Simulation summary

Task: estimate the DFT (PBEsol) result for tetragonal PdPt2Si3 in P4mm (remark: doubtful: it includes the strain energy of another functional's geometry).
Answer: formation energy per atom -0.63 eV/atom

Task: estimate the DFT (PBE) result for cubic WP in Fm-3m.
Answer: formation energy per atom 0.39 eV/atom

Q: What does DFT (PBEsol) give for Si8C3Ge5 in Cm?
A: The formation energy per atom is 0.29 eV/atom.

Q: What does DFT (PBE) give for tetragonal BiGaO2Te in I4mm?
A: The formation energy per atom is -0.81 eV/atom.

Q: What does DFT (PBE) give for orthorhombic MgSn2O3 in Cmc2_1?
A: The formation energy per atom is -1.65 eV/atom.

Task: estimate the r2SCAN+D3(BJ) result for monoclinic K2Hg3Ge2Se8 in C2 (remark: doubtful: it includes the strain energy of another functional's geometry).
Answer: formation energy per atom -0.58 eV/atom

Q: What does DFT (PBEsol) give for trigonal CdHgSeTe in P3m1?
A: The formation energy per atom is -0.30 eV/atom.

Q: What does DFT (r2SCAN) give for monoclinic Pb3Hf2SnO9 in Cm?
A: The formation energy per atom is -2.45 eV/atom.

Task: estimate the DFT-LDA result for triclinic PtSSe in P1 (remark: doubtful: it includes the strain energy of another functional's geometry).
Answer: formation energy per atom -0.47 eV/atom

Task: estimate the DFT-LDA result for trigonal WSeTe in P-3m1.
Answer: formation energy per atom -0.32 eV/atom

Q: What does DFT (PBEsol) give for cubic BaLaTi2O6 in Fm-3m (remark: doubtful: it includes the strain energy of another functional's geometry)?
A: The formation energy per atom is -3.29 eV/atom.

Task: estimate the RPBE result for alpha-quartz SiO2 (remark: doubtful: it includes the strain energy of another functional's geometry).
Answer: formation energy per atom -2.68 eV/atom
In the lab, SiO2 (P3121) shows a formation enthalpy of -910.9 kJ/mol (low quartz (α-quartz), 298 K).